Calculations on an In atom (bonded to 5 O; 3.42 Å from the defect) at an O vacancy holding two H (charge +2; as one H on metal and a hydroxyl; the missing O was bonded to 1 In and 2 Ga; nearest metals Ga at 1.9 Å, In at 2.1 Å, Ga at 2.5 Å, In at 3.1 Å and Ga at 3.5 Å) in a-InGaZnO (In:Ga:Zn = 2:3:1) with r²SCAN (remark: such values missed their lab check, which had only other elements; a learned potential made the glass) yield a ¹¹⁵In quadrupole coupling C_Q (eQV_zz/h) of 176 MHz and an electric field gradient asymmetry parameter of 0.65.
Calculations on the recoil ejection of HfBr from the surface of hydroxylated monoclinic HfO2(001), with 7.6 bridging OH per nm², then modified (OH replaced by Br: 5.7 per nm²) (outward-normal kick to the whole HfBr group incl. shared ligands, 4 Hf-O, 1 Hf-Br and 1 Br-Hf bonds to the surface, Hf 2.67 Å below the highest atom, 1.06 nm² cell, 0 K, one trajectory, 15.82 eV recoil) with r²SCAN molecular dynamics (remark: may be off, as the trajectory didn't conserve energy well) yield a potential energy change at 167.8 fs of 10.42 eV, a potential energy change at 214.3 fs of 10.02 eV, a potential energy change at 274.3 fs of 9.96 eV, a potential energy change at 332.8 fs of 10.01 eV, a potential energy change at 424.3 fs of 9.75 eV and a potential energy change at 487.3 fs of 10.62 eV.
Calculations on an In atom (bonded to 1 O at 2.37 Å, 2 As at 2.77 to 2.79 Å and 1 Al at 2.79 Å; 1.4 Å from the defect's centre; 0.1 Å into the amorphous Al2O3 from the interface) at an O vacancy (charge 0; 0.8 Å into the amorphous Al2O3 from the interface) in a stack of Al2O3 on the cation-terminated In0.5Ga0.5As(001) surface with PBEsol ΔSCF on HSE06 geometries (remark: atoms' shifts narrowly missed their lab check; one small model of the interface; the alloy is an ordered stand-in; atoms move off their sites; includes this model's interface dipole) yield an In 3d binding energy shift referenced to the average in the interior of defect-free In0.5Ga0.5As of 0.01 eV, an initial-state In 3d CLS vs. the mean line of the defect-free In0.5Ga0.5As interior of -0.31 eV and a screening contribution to the In 3d core-level shift, referenced to the average inside the In0.5Ga0.5As without the defect of 0.32 eV.
Calculations on the reaction O(surface) + 2 HCl(g) → 2 Cl(surface) + H2O(g) on Cu2O(111), initially unterminated, after 4.8 O/nm² were exchanged for 2 Cl each (surface unit cell of 1.24 nm²) with RPBE//r²SCAN+rVV10 (remark: not checked against measurements; a rebuilt layer, which a real surface needn't reach) yield a ΔEr averaged over coverage from 0 to this value of -1.74 eV and an avg. reaction energy, initial coverage 2.4 nm⁻², final coverage as stated of -1.38 eV.
With r²SCAN, we obtain for an O atom (neighbours Zn at 2.03 Å (which has 5 O), In at 2.05 Å (6 O), In at 2.14 Å (4 O); 3.57 Å from the defect) at an O vacancy with one H 3.0 Å away (charge -1; as H on metal; the missing O was bonded to 1 In, 1 Ga and 1 Zn; the metals nearest to the vacant site are Zn at 1.6 Å, In at 2.0 Å, Ga at 2.5 Å, Zn at 3.1 Å and Zn at 3.5 Å) in amorphous InGaZnO4 (cooled at 270 K/ps) (remark: such values missed their lab check; a learned potential made the glass; it may ionize in a larger cell; metals trap two of the electrons, and in HSE06 such forms are almost never as stable as charge +1; includes a lasting rearrangement of the glass) a ¹⁷O quadrupole coupling constant (C_Q) of 5.28 MHz and an electric field gradient asymmetry parameter of 0.09.
Calculations on an O atom (bonded to 1 Ga and 2 Zn; 2.51 Å from the defect) at an O vacancy holding two H (charge 0; as two H on metals; the missing O was bonded to 2 Ga and 1 Zn; nearest metals Ga at 1.7 Å, Ga at 2.0 Å, Zn at 2.4 Å, Zn at 3.0 Å and Zn at 3.3 Å) in amorphous Ga-Zn-O with Ga:Zn = 1:1 with HSE06 on r²SCAN geometries (remark: such values missed their lab check; a learned potential made the glass) yield a ¹⁷O quadrupole coupling constant (C_Q) of 5.13 MHz.
With r²SCAN+rVV10, we obtain for the band of the antisymmetric Mo-O stretch of O bonded to three Mo (the lower in wavenumber of 2 such; one mode per cell) at the reacting site after the step OMe* → O* + CH3* (earlier: OMe is adsorbed alone) on pristine Mo(110) (1.1 nm² supercell) (remark: such values missed their lab check in r2SCAN+rVV10; the product may have lower forms) a vibrational frequency in the harmonic approximation of 338 cm⁻¹ and a harmonic frequency with H replaced by D of 337 cm⁻¹.
Calculations on the band of the Si-N stretch of NH2 bonded to Ru and Si (mixed with the motion of the slab's own bonds; one mode per cell) at the reacting site after the step Ru(dmbd)(CO)3 → Ru(dmbd)(CO)2* + CO (dmbd = 2,3-dimethylbutadiene) on (0001) face of beta-Si3N4 carrying 6.0 NH2 sites and 6.0 NH sites per nm² (1.5 nm² supercell) with GGA-PBEsol (remark: not checked against measurements; the product may have lower forms) yield an absolute IR intensity A per cell (E-field perpendicular to the surface) of 34 km/mol.
Calculations on interstitial H close to the a-Al2O3/(-201)-oriented β-Ga2O3 interface (5.0 Å into the β-Ga2O3 from interface 2, bonded to 1 O at charge +1, bonded to 2 Ga at charge -1) with HISS (remark: one site in one model; the same calculation in HSE06 missed its lab check) yield a (+1/-1) defect level above EV of β-Ga2O3 of 4.97 eV.
With HSE06, we obtain for F on N's site with added H near the interface of Al2O3 on GaN(0001) (4.7 Å into the GaN from interface 1, the Ga face, (0001), of GaN against Al2O3) (remark: one site in one model; not checked against measurements) a passivation energy referenced to molecular H2 (negative = exothermic, EF at mid-gap of GaN) of 0.75 eV.
With optB88-vdW//rev-vdW-DF2, we obtain for the reaction Ta((CH3)3CN)(HN(CH3)2)(NH)* → Ta((CH3)3CN)(NH)* + HN(CH3)2* on N-terminated ε-TaN(10-11) (remark: the same calculation in rev-vdW-DF2 missed its lab check; the saddle is mainly another motion than the bond's breaking) an ETS − EIS, with the adsorbed reactant as initial state of 1.43 eV.
Calculations on Si (Fd-3m) with Cd on 3.12% of the Si sites (1.5×10²¹ cm⁻³) (periodic array of neutral dopants, at the undoped r2SCAN lattice, no spin-orbit coupling) with HSE06 on r²SCAN geometries (remark: not checked against measurements; its carriers are neither clearly free nor bound; the valence band edge is ill-defined) yield a dopant-induced shift ΔE of the lowest-lying sublevel of the minority-spin valence-band edge of -0.567 eV, a VBM spectral weight in the lowest of its split levels (minority spin) of 42 %, a doping-induced energy shift of the second-lowest VBM sublevel, minority spin of 0.925 eV and a spectral weight of the second-lowest minority-spin level derived from the valence-band edge of 53 %.
With rev-vdW-DF2, we obtain for H2* → 2 H* on the (100) facet of RuAl, Al-terminated and precovered with 5.6 I per nm² (1.07 nm² surface supercell) (remark: not checked against measurements; a stray imaginary mode, so a lower structure may lie near) a reaction energy relative to isolated adsorbed species, without coadsorbate interactions of -0.34 eV.
With r²SCAN, we obtain for an O atom (bonded to 1 In and 3 Zn; to 2 In and 2 Zn without the defect; 2.79 Å from the defect) at an O vacancy with one H 4.0 Å away (charge -1; as H on metal; the missing O was bonded to 4 Zn; the metals nearest to the vacant site are In at 1.9 Å, Zn at 2.0 Å, Zn at 2.0 Å, Zn at 2.0 Å and In at 3.2 Å) in amorphous In-Zn-O with In:Zn = 1:5 (remark: such values missed their lab check; a learned potential made the glass; it may ionize in a larger cell; metals trap two of the electrons, and in HSE06 such forms are almost never as stable as charge +1) a ¹⁷O quadrupole coupling constant (C_Q) of -2.78 MHz and an electric field gradient asymmetry parameter of 0.30.
Calculations on a Zn atom (bonded to 4 O; to 5 O without the defect; 3.78 Å from the defect) at an O vacancy with one H 4.0 Å away (charge -1; as H on metal; the missing O was bonded to 2 Ga and 2 Zn; the metals nearest to the vacant site are Ga at 1.3 Å, Zn at 1.8 Å, Zn at 2.0 Å, Zn at 3.1 Å and Ga at 3.6 Å) in a-InGaZnO (In:Ga:Zn = 1:3:6) with r²SCAN (remark: not checked against measurements; a learned potential made the glass; metals trap two of the electrons, and in HSE06 such forms are almost never as stable as charge +1; includes a lasting rearrangement of the glass; without the cell's charged background, about 0.2 eV higher per unit of positive charge; with the core hole its sign may differ) yield an initial-state contribution to the Zn 1s binding energy shift from the average over Zn atoms in the defect-free film of -0.20 eV and an initial-state Zn 1s core-level shift (CLS) from the same atom's binding energy in the pristine structure of -0.10 eV.
Calculations on rutile GeO2 (P42/mnm) with Sb at 2.08% of the Ge positions and a dopant density of 7.5 × 10²⁰ /cm³ (host at its undoped r2SCAN lattice constants, with an ordered array of neutral impurities) with r²SCAN (remark: not checked against measurements) yield a mean lattice strain Δa/a on cell relaxation of 0.348 %, a lattice strain parallel to c on releasing the cell constraint of 0.436 %, a lattice strain perpendicular to the c axis upon cell relaxation of 0.303 %, a (Δa/a)/N_dopant of 4.66 Å3 and a computed band gap change due to dopant-induced lattice strain alone of -0.149 eV.